First-principles data

PET-OMat-S (machine-learned potential) predicts that Zn3PrBi2 (space group P-3m1, #164) has a mean atomic volume of 24.3 Å³ per atom.